Computed values

Be on Al's site in alpha-Al2O3 (space group R-3c) (charge +1, spin 1, about C1 symmetry, nucleus: O with 4 Al at 1.88 to 2.02 Å, 2.45 Å from the atom with the most spin) was studied in PBEsol on HSE06 geometries, where its isotropic ¹⁷O hyperfine coupling a equals -7.45 MHz, its axial ¹⁷O hyperfine coupling b (A∥ = a + 2b) equals -14.3 MHz, its quadrupole coupling eQVzz/h of ¹⁷O equals -1.25 MHz and its net spin on the atom (in its Voronoi cell) equals 0.176 electrons.